Simulation summary

r2SCAN+U predicts that tetragonal CuFe$_2$O$_2$F$_4$ (space group #136) has a shear modulus G of 52 GPa and an elastic modulus (E) of 139 GPa. r²SCAN predicts that triclinic CaFe$_2$(CO$_3$)$_4$ (space group #2) has a net magnetization of 0.0 Bohr magnetons per atom. r2SCAN+rVV10 gives monoclinic Y$_2$MoO$_7$ (space group #14) a cell volume per atom of 14 A^3/atom. r2SCAN+rVV10 predicts that triclinic Li$_2$C$_2$O$_4$·8H$_2$O (space group #2) has a volumetric mass density of 1.69 g/cc and a cohesive energy of the solid of 4.03 eV atom⁻¹. r2SCAN+rVV10 predicts that monoclinic Ru$_2$WO$_7$ (space group #7) has a largest site-resolved magnetic moment of 0.80 μ_B, a saturation magnetisation μ_0M_s of 0.00 T and a Fermi-level spin polarization magnitude of 0.00 %. r²SCAN gives rhombohedral Fe$_2$W$_2$O$_9$ (space group #167) a volumetric mass density of 7.35 g/cc, a formation energy with respect to competing phases of 71 meV/atom and a cohesive energy of the solid of 5.91 eV atom⁻¹. r²SCAN gives orthorhombic LuMnAl (space group #74) a largest site-resolved magnetic moment of 3.66 μ_B, a saturation magnetisation μ_0M_s of 0.00 T, a Fermi-level spin polarization magnitude of 0.00 % and an energetic preference for ferromagnetism over the lowest-lying alternative ordering of -56.3 meV per magnetic atom. r²SCAN predicts that trigonal Zn$_3$O (space group #143) has a cell volume per atom of 13 A^3/atom. r²SCAN predicts that Zr2TaFe6 (space group P-3m1) has a bulk elastic modulus of 154 GPa. r²SCAN predicts that pyrite-type SiN$_2$ has a volumetric mass density of 4.27 g/cc and a formation energy with respect to competing phases of 390 meV/atom. r²SCAN predicts that orthorhombic Ti$_2$CoPd$_5$ (space group #63) has a net magnetization of 0.1 Bohr magnetons per atom. r2SCAN+rVV10 predicts that orthorhombic CoZnPF (space group #36) (remark: the magnetic order is undecided) has a net magnetization of 0.1 Bohr magnetons per atom.